N5Ti4(100) [No. 87], thickness t = 6.6 Å by r2SCAN → work function φ 3.11 eV